Calculated properties

Formula; Functional; Valence offset (film less substrate) [eV]; Conduction offset (film less substrate) [eV]
I-42d MgGeAs2(001) on Fm-3m SrS(100); r²SCAN+rVV10 with HSE06 band edges; 2.15; 0.246